[DFT-r2SCAN] fluorite-type NbH2 (space group Fm-3m): spread of the superconducting gap over the Fermi surface in r2SCAN = 25 %, coherence length without defects = 549 nm, London penetration depth without defects in r2SCAN = 39 nm, product of λ and the phonons' mean square energy in r2SCAN = 1096 meV², logarithmic mean energy of the phonons that couple in r2SCAN = 22.3 meV